## AgGdSe2(100) slab in I41md, No. 109, top layer AgGdSe2, then AgGdSe2, from the bulk band edges
HSE06 results
EA: 3.0 eV

## kyanite-type Al2GeO5 in P-1, No. 2, nitrogen on the oxygen site (N_{O}), site 2i at 0.25 0.51 0.73, in the growth that favours it most
r²SCAN with HSE06 band edges results
remark: further charges may be stable
formation energy E_f of the defect with charge 0 for a Fermi level at the top of the valence band: 2.96 eV
formation energy E_f of the defect with charge -1 for a Fermi level at the top of the valence band: 6.07 eV

## Al2Ge2O7 in C2/c, No. 15, nitrogen on the oxygen site (N_{O}), site 8f at 0.1 0.08 0.1
r²SCAN with HSE06 band edges results
(2+/3+) triple donor level above the valence band: 0.89 eV
(2+/3+) triple donor level below the conduction band: 4.73 eV
(1+/2+) double donor level above the valence band: 1.17 eV
(1+/2+) double donor level below the conduction band: 4.46 eV
(0/1+) donor level above the valence band: 1.52 eV
(0/1+) donor level below the conduction band: 4.11 eV

## W3NiB3 in Cmcm, (001) surface, ending in half a plane of Ni over WB
r2SCAN results
surface energy σ: 3.5 J/m^2

## K2OHBr in P21/m, No. 11, self-trapped hole (STH)
r2SCAN results
polaron self-trapping energy: 0.96 eV
Et − Ev: 2.20 eV
lattice deformation energy: 1.24 eV
hopping barrier: 0.29 eV

## YB3O6 in Ibam, No. 72, vacant oxygen site (Va_{O}), site 16k at 0.15 0.4 0.15
r²SCAN with HSE06 band edges results
ZPL energy for hole capture by the -1 charge state: 5.99 eV
relaxation energy E_rel (hole capture, initial charge -1): 1.97 eV
average vibrational quantum for hole capture by a center of charge -1: 87 meV
crossing-point barrier for nonradiative multiphonon hole capture by the center in charge state -1: 2.04 eV
Eem (radiative h⁺ capture, initial charge -1): 4.01 eV
FWHM at 300 K of the luminescence from hole capture by a centre of charge -1: 1.01 eV

## In2Cu2Te3S(20-1) slab in C2, No. 5, top layer Cu, then S, from the bulk band edges
r²SCAN+rVV10 results
ionization potential (IP): 5.1 eV

## C12H16CaK2N12O16 in C2/m, No. 12, antisite calcium on the potassium sublattice (Ca_{K})
r²SCAN+rVV10 with HSE06 band edges results
remark: further charges may be stable
FWHM at 300 K of the luminescence from hole capture by a centre of charge 0: 1.12 eV

## C6H4Ag2N8 in Pna21, Si on N's site, site 4a at 0.15 0.28 0.47
r²SCAN+rVV10 with HSE06 band edges results
ZPL energy for hole capture by the -1 charge state: 2.11 eV
relaxation energy E_rel (hole capture, initial charge -1): 0.42 eV
average vibrational quantum for hole capture by a center of charge -1: 57 meV
crossing-point barrier for nonradiative multiphonon hole capture by the center in charge state -1: 1.71 eV
Eem (radiative h⁺ capture, initial charge -1): 1.69 eV
FWHM at 300 K of the luminescence from hole capture by a centre of charge -1: 0.41 eV

## NbFeSr2O6(100) slab in Fm-3m, No. 225, top layer FeNbO4, then Sr2O2, from the bulk band edges
r²SCAN+U results
EA: 3.6 eV

## C20H14N2O2 in P-1, No. 2
r²SCAN+rVV10 with HSE06 band edges results
p-type doping limit above the VBM: 1.24 eV

## Al4Zr2C5(0001) slab in R-3m, No. 166, top layer Al, then C
r2SCAN results
work function φ: 4.3 eV

## Cu3Ba2LiO6(001) slab in Fmmm, No. 69, top layer a half layer of Ba, then 2 O, from the bulk band edges
HSE06 results
ionization potential (IP): 2.8 eV

## Cu0.508Ni0.492 in Fm-3m, No. 225, random mixed crystal
r2SCAN results
⟨dNN(Ni–Ni)⟩: 2.47 Å
mean nearest-neighbour Ni–Cu distance: 2.50 Å
⟨dNN(Cu–Cu)⟩: 2.50 Å

## beta-Ga2O3 in C2/m, No. 12, nitrogen–titanium complex (N_{O}–Ti_{Ga})
r2SCAN results
(1+/2+) double donor level above the valence band: 0.32 eV
(0/1+) donor level above the valence band: 0.97 eV

## CoMgCl4 in P2/m, No. 10
r²SCAN+U+rVV10 results
layer thickness d (between outermost atomic centres): 2.73 Å
relaxation strain of the exfoliated layer: 0.0 %
bulk layer spacing d: 5.78 Å
shortest interatomic distance between layers: 3.70 Å

## ZnHgSe2 in Pna21, No. 33, antisite selenium on the mercury sublattice (Se_{Hg})
r²SCAN+rVV10 with HSE06 band edges results
luminescence band width at 300 K for capture of an electron by the defect with charge +1: 0.36 eV

## Nb5Sr2O9(001) slab in P4/mmm, No. 123, top layer 2 O, then Nb
r2SCAN results
work function φ: 3.0 eV

## α-PbO2-type MgF2(110) slab, top layer F, then Mg, from the bulk band edges
HSE06 results
EA: 1.2 eV

## Si, gallium–sodium complex (Ga_{Si}–Na_{i})
HSE06 results
Eb (positive if bound) for EF at the VBM: 0.63 eV
Eb (positive if bound) for EF at midgap: 0.63 eV
Eb (positive if bound) for EF at the CBM: 0.63 eV
Eb (positive if bound) for neutral defects: 1.77 eV

## Nb2MgO4(011) slab in Pbcm, No. 57, top layer Nb, then 2 O, from the bulk band edges
HSE06 results
ionization potential (IP): 3.6 eV

## DyPS4 in I41/acd, No. 142, hydrogen interstitial defect (H_{i}), in the growth that favours it most
r²SCAN with HSE06 band edges results
formation energy (EF = Eg/2): 1.28 eV

## alpha-GeSe in Pnma, O on Se's site
HSE06 results
(2-/0) transition level above the valence band: 1.31 eV
(2-/0) transition level below the conduction band: 0.06 eV

## Sr7HfB6O18 in R-3, No. 148, vacant boron site (Va_{B})
r²SCAN with HSE06 band edges results
remark: further charges may be stable
(1+/2+) double donor level above the valence band: 0.61 eV
(1+/2+) double donor level below the conduction band: 5.51 eV
(0/1+) donor level above the valence band: 1.50 eV
(0/1+) donor level below the conduction band: 4.63 eV
(1-/0) acceptor level above the valence band: 2.37 eV
(1-/0) acceptor level below the conduction band: 3.76 eV